Calculated properties

crystal  space group  case  functional  remark  result
gas-phase dissociative electron attachment e⁻ + SnF4(NHMe2) → SnF4⁻ + HNMe2  -  -  ωB97M-V//ωB97X-D3(BJ)  not checked against measurements  thermodynamic threshold energy at 0 K -1.03 eV
gaseous BMe3(NCMe)  -  name: (acetonitrile)trimethylboron  ωB97M-V without VV10//ωB97X-D3(BJ)  not checked against measurements  average static electronic dipole polarizability 13.3 Å3
bare CoSi2(111), ending in a Si-Co-Si trilayer  -  surface Si atom (bonded to 3 Co and 3 Si, and to F of the adsorbate; 0.1 Å below the adsorbate-free surface's top heavy atom; one of 2 alike) beside reacted SF4 (split into FS (on Co and Si) and 3 × F (on Si)), coverage 0.91 per nm²  PBEsol ΔSCF on r2SCAN+rVV10 geometries  its lab check passed, but had no case like this; other products may be lower  Si 2p3/2 BE (vs. EF, one-point calibration to experiment) 100.05 eV; Si 2p3/2 binding energy shift relative to the substrate peak 0.47 eV
B1-phase Al0.67Sc0.33N with Mg occupying 8.33% and Ti occupying 8.33% of cation sites  -  zero stress, one Al24Sc16Ti4Mg4N48 special quasirandom structure (SQS)  HSE06 on r2SCAN+rVV10 geometries  the same calculation in r2SCAN+rVV10 missed its lab check  energy difference from the wurtzite phase, E − E_wurtzite 18.0 meV per formula unit
polar orthorhombic (Pca21) Hf0.5Zr0.5O2 with Be on 3.12% of the cation sites and compensating vacancies on 1.56% of the O sites  -  at zero stress, one Zr16Hf15BeO63 SQS realization, spatially uniform switching, roles of polar and spacer layers exchanged  GGA-PBEsol  not checked against measurements; another path to the same state is lower  energy barrier for polarization reversal 103.6 meV per formula unit
orthorhombic Pca2_1 ZrO2:Ce with Ce on 12.5% of cation sites and the dopants put into adjacent cation planes in turn, the planes normal to the polar phase's c axis  -  mechanically free, Zr28Ce4O64 cell, lowest of the unconstrained pathways found for reversing the polarization of 32 formula units  r2SCAN+rVV10  not checked against measurements; its saddle is one of uniform reversal  energy barrier for polarization reversal 16.2 meV per formula unit
amorphous HfO2 film surface carrying 6.7 fluorine atoms per nm²  -  ligand transfer F* + In(CH3)3 → CH3* + InF(CH3)2, which hands CH3 to a top Hf atom (originally bonded to 5 F and 1 O), 1.19 nm^2 surface supercell  ωB97M-V//r2SCAN+rVV10  not checked against measurements; one patch of a glass that a learned potential made; the surface is metastable, as it has a lower form  binding energy of the reactant on the surface before reaction (negative if bound) -1.10 eV; reaction energy before product desorption, relative to the separated reactants -0.51 eV; reaction energy from the separated reactants to the separated products, in the surface's lowest form found 1.02 eV
substitutional W on the Al site at the Σ5 (310)[001] symmetric tilt grain boundary in L1₂-ordered Al3Sc  -  one solute per 1.06 nm² of boundary area  RPBE  not checked against measurements  segregation energy at the most stable site, relative to a substitutional site in bulk Al3Sc (negative = favorable segregation) -1.32 eV
W(CH2)_ads → W_ads + CH2_ads step on Si-terminated WSi2(112) with the tetragonal structure  -  -  harmonic transition-state theory on rev-vdW-DF2  this method missed its lab check on barriers; the surface itself rearranges  log10(k_rev/s⁻¹) at 300 °C, per site at unit coverages 5.9
cubic Y2O3  Ia-3  vacancy of O next to a vacancy of Y, in its lowest form at each charge  DD-r2SCAN  a doubtful electronic state; not checked against measurements  (2-/3-) charge transition level above the VBM 6.24 eV; rate of change with pressure of ET − EV for the (-2/-3) level 23 meV/GPa; ∂(E_CBM − ε(-2/-3))/∂P 6 meV/GPa
interstitial O in amorphous Ga-Zn oxide (Ga:Zn = 5:1)  -  charge 0, as a peroxide ion, with O bonded to Ga at 1.87 Å, and O bonded to Ga at 1.87 Å, Ga at 2.11 Å  r2SCAN meta-GGA  a learned potential made the glass  bond length d(O-O) 1.487 Å; wavenumber of the highest harmonic normal mode of the defect in a frozen host 899 1/cm; mean q_Bader of that O -0.72 e
orthorhombic YIrGe2  Immm, No. 71  structure optimized with r2SCAN, axes chosen so that c > b > a  HSE06 + Boltzmann transport with a constant mean free path  the same calculation in r2SCAN missed its lab check; so anisotropic that a polycrystal's value can lie far from the mean  low-field Hall coefficient R0 for H ∥ a at T = 295 K -20.5 ×10⁻¹⁰ m³/C; initial slope dρ_H/dB of the ordinary Hall resistivity for B ∥ b at 295 K (negative if electron-like) 4.84 ×10⁻¹⁰ m³/C; initial slope dρ_H/dB of the ordinary Hall resistivity at 295 K for B ∥ c (negative if electron-like) 4.65 ×10⁻¹⁰ m³/C; orientation-averaged normal Hall coefficient at 295 K (low field, negative for n-type conduction) -3.66 ×10⁻¹⁰ m³/C
isolated neutral As–Ag atom pair  -  energy: CM frame, scattering: classical, potential: repulsive part, state: lowest found  scalar-relativistic LDA  not checked against measurements  momentum-transfer cross section at 100 eV 4.42 Å²; momentum-transfer cross section at 300 eV 2.89 Å²; momentum-transfer cross section at 1000 eV 1.59 Å²; momentum-transfer cross section at 3000 eV 0.839 Å²
cubic Ir  Fm-3m, No. 225  free-standing (111) slab, 0.89 nm thick,, number of atomic layers: 4, T: 300 K, transport axis: [10-1]  PBEsol + non-self-consistent spin-orbit coupling on rescaled r2SCAN geometries  not checked against measurements  Sharvin conductance per unit width with EF shifted by -0.2 eV 19.6 G₀/nm; Sharvin conductance per unit width with EF shifted by -0.1 eV 18.7 G₀/nm; Sharvin conductance per unit width with EF shifted by +0.1 eV 17.5 G₀/nm; Sharvin conductance per unit width with EF shifted by +0.2 eV 18.0 G₀/nm
the gas-phase reaction Si(CH3)3(OC(CH3)(CHC(CH3)(O))) → Hacac + Si(CH2)(CH3)2  -  Hacac: acetylacetone (enol)  transition-state theory on PBE0-D3(BJ) with Lindemann falloff  the same calculation in ωB97M-V missed its lab check on main-group rates  log10 k (s⁻¹) at 300 °C in 100 Pa N2 -13.3
bare Cu(111) slab  -  reaction [C4H9S]* + Ru(dmbd)(CO)3 → [C4H9S]Ru(dmbd)(CO)2* + CO (Ru(dmbd)(CO)3 = tricarbonyl(2,3-dimethylbutadiene)ruthenium) at a full inhibitor layer of butanethiol (bound by BuSH → C4H9S* + ½ H2; 6.1 per nm²), simulation cell cross-section 1.48 nm²  r2SCAN+rVV10  not checked against measurements; from a constrained structure, not a true saddle  energy of the transition state with respect to the separated reactants 7.12 eV; ETS − EIS, with the adsorbed state as initial state (IS) 7.52 eV
substitutional Ag at the Si site 4.2 Å below the Ru/Si-terminated CsCl-type RuSi(110) surface  -  -  r2SCAN+rVV10 on rescaled rev-vdW-DF2 geometries  the same calculation in rev-vdW-DF2 missed its lab check on pure metals  ΔE_sub (Ag from Ag(s), Si to Si(s)) 3.09 eV
rhombohedral ZnInGaO4  R3m, No. 160  Ga-site Ti, ordered cell, defect charge +1, defect density 1e20 cm⁻³, scattering by free carriers not included  PBEsol (partly with r2SCAN force constants) + T-matrix and Boltzmann transport  the same calculation in r2SCAN missed its lab check on dopants that give free carriers; the defect's scattering is probably a little low; the real, disordered material conducts heat much less well  average phonon-defect relaxation rate 1/τ at 0.5 THz, force-constant change only 0.0047 ns⁻¹; average phonon-defect relaxation rate 1/τ at 1 THz, force-constant change only 0.065 ns⁻¹; average phonon-defect relaxation rate 1/τ at 1.5 THz, force-constant change only 0.30 ns⁻¹; average phonon-defect relaxation rate 1/τ at 2 THz, force-constant change only 1.1 ns⁻¹; average phonon-defect relaxation rate 1/τ at 3 THz, force-constant change only 20 ns⁻¹; average phonon-defect relaxation rate 1/τ at 4 THz, force-constant change only 25 ns⁻¹
perovskite LaAlO3  -  (111) film at -2% biaxial strain, space group C2/m  r2SCAN+rVV10  not checked against measurements; its symmetry isn't settled  strain energy with respect to the stress-free structure 66.1 meV per formula unit; average in-plane stress (tensile positive) -10.4 GPa
the gas-phase dissociation InCl2(OPh) → InCl(OPh) + Cl  -  -  ωB97M-V//ωB97X-D3(BJ)  not checked against measurements  bond dissociation energy (BDE) at 0 K 3.69 eV
H interstitial at the Σ5 (310)[001] symmetric tilt grain boundary in CsCl-type RhAl  -  one solute per 0.84 nm² of boundary area  r2SCAN meta-GGA  not checked against measurements  segregation energy at the most stable site, relative to an interstitial site in bulk RhAl (negative = favourable) -1.47 eV
Ca-doped m-HfO2 (P21/c), 3.12 cat% Ca, with 1.56% compensating O vacancies  -  in-plane lattice fixed to the polar phase's (001) plane at 0% biaxial strain, most stable orientation of this phase, one Hf31CaO63 special quasirandom structure  r2SCAN+rVV10  -  average transverse effective charge Z*T of Ca 2.55 e; average transverse effective charge Z*T of Hf 5.10 e; average transverse effective charge Z*T of O -2.55 e
amorphous InGaZnO_x (In/Ga/Zn molar ratio 4/2/3)  -  O atom (neighbours Ga at 1.93 Å (which has 3 O), Ga at 1.96 Å (4 O), Zn at 1.99 Å (4 O), In at 2.26 Å (5 O); 2.81 Å from the defect) at an O vacancy holding one H (charge +1; as H on metal; the missing O was bonded to 1 In, 1 Ga and 2 Zn; nearest metals Ga at 1.7 Å, Zn at 2.1 Å, In at 2.5 Å, Zn at 2.8 Å and Zn at 3.5 Å)  HSE06 ΔSCF on r2SCAN geometries  not checked against measurements; a learned potential made the glass; without the cell's charged background, about 0.2 eV higher per unit of positive charge  O 1s BE shift vs. mean O BE of the defect-free film 0.75 eV
β-Si3N4(0001) with 6.0 OH and 6.0 NH per nm²  -  reaction O-H* + Hf(MeCp)2Me2 → O-Hf(MeCp)2Me* + CH4 (Hf(MeCp)2Me2 = dimethylbis(methylcyclopentadienyl)hafnium), 1.50 nm² cell, gas at 10 Pa  transition-state theory on ωB97M-V//r2SCAN+rVV10  r2SCAN+rVV10 missed its lab check on sticking probabilities; the slab has a lower form  Arrhenius activation energy of the surface reaction starting from the adsorbed state at 250 °C 0.62 eV; log10 of the forward rate constant from the adsorbed state (s⁻¹) at 250 °C 6.4; lg(k_rev/s⁻¹), T = 250 °C -12.3; log10 of the reactive sticking probability at 250 °C -4.0
SiMe3Cl adsorbed on Si(100)-(2×1), with one OH and one H on each dimer, and every OH on the same side of the row  -  undissociated, 0.85 molecules/nm²  RPA@PBEsol//r2SCAN+rVV10  not checked against measurements  energy of adsorption, negative when adsorption is favorable -0.33 eV
one NH3 molecule on free-standing monolayer h-BN with a ten-atom hole (two fused rings) whose 8 rim atoms each carry one H  -  the relaxed defect's two sides differ, and one is called the upper  rev-vdW-DF2 on r2SCAN+rVV10 geometries  r2SCAN+rVV10 missed its lab check on the few such cases measured; a lower path may be missing; partly strain, at r2SCAN+rVV10's lattice constant  barrier to pass through the sheet from its physisorption well on the upper side 0.254 eV
amorphous In-Ga-Zn oxide (In:Ga:Zn = 3:1:2)  -  In atom (bonded to 6 O at 2.10 to 2.30 Å), defect-free, quenched sample 7  r2SCAN with semicore states  such values missed their lab check, which had only other elements; a learned potential made the glass  ¹¹⁵In quadrupole coupling C_Q (eQV_zz/h) 158 MHz
pristine TiN(100)  -  reaction [CH3O]* + Mo(PhEt)2 → [CH3O]Mo(PhEt)* + PhEt (Mo(PhEt)2 = bis(ethylbenzene)molybdenum) at a full inhibitor layer of trimethoxy(propyl)silane (bound by Si(nPr)(OMe)3 → SiC5H13O2* + CH3O*; 1.7 per nm²), less one molecule per cell,, 10 Pa gas pressure, 1.78 nm² cell  transition-state theory on optB88-vdW//r2SCAN+rVV10  not checked against measurements; from a constrained structure, not a true saddle; its electronic state is in doubt; with estimated vibrations  log10 of the forward rate constant from the adsorbed state (s⁻¹) at 250 °C -10.4
bare, distorted (100) surface of cubic TaN  -  C atom (in C4F6; bonded to F and 2 C; one of 2 alike) of reacted octafluorocyclobutane (split into C4F6 (on Ta) and 2 × F (on Ta)), surface coverage 0.65 nm⁻²  RPBE ΔSCF on r2SCAN+rVV10 geometries  not checked against measurements; the thin slab distorts; the surface is metastable, as it has a lower form; the slab is probably too thin, so it may be 0.4 eV off; other products may be lower  core-level C 1s binding-energy shift (relative to C bonded to 2 F and 2 C in gaseous C4F8, after adding the adsorbate-free surface's work function) -5.91 eV
regular Hf-O bond near the interface of HfO2 on Si(001)  -  1.7 Å into the amorphous HfO2 from interface 1, the upper (001) face of Si against HfO2, total charge 0, reaction: among the atoms of Hf-O + H2, a step that breaks Si-O and H-H and forms Si-H, O-Hf and O-H  RPBE  one path at one site in one model; a more direct path may be much lower; an end point may not be fully relaxed; more than one step, with one saddle converged; not checked against measurements  activation energy of the reverse reaction 0.85 eV
free-standing (112) slab of tetragonal (P42/nmc) Hf0.5Zr0.5O2 with 8 cation layers  -  indexed on a 3.6 × 3.6 × 5.2 Å cell, Hf and Zr in alternate planes, in-plane lattice relaxed, with areas as cut, bare  one-shot HSE06 on r2SCAN+rVV10 orbitals and geometries  not checked against measurements  parent-crystal ΔE vs. bulk monoclinic (P21/c) 125.9 meV per cation
a-In-Zn-O (cation ratio In:Zn = 2:1)  -  O atom (bonded to 3 In and 1 Zn at 1.91 to 2.31 Å), quenched structure 2, no defects  LAK on r2SCAN geometries  such values missed their lab check; a learned potential made the glass  ¹⁷O quadrupole coupling C_Q (eQV_zz/h) -1.55 MHz